Calculated properties

HSE06 on r²SCAN geometries predicts that an O atom (bonded to 1 In and 2 Ga; 3.08 Å from the defect) at an O vacancy (charge 0; the missing O was bonded to 1 Ga and 2 Zn; nearest metals Ga at 1.5 Å, Zn at 1.7 Å, Zn at 2.8 Å, In at 3.1 Å and Ga at 3.6 Å) in low-density amorphous InGaZnO<sub>4</sub> (4.75 g/cm³) (remark: such values missed their lab check; a learned potential made the glass; the sign means little, as η is near 1) has a ¹⁷O QCC (C_Q) of 3.82 MHz.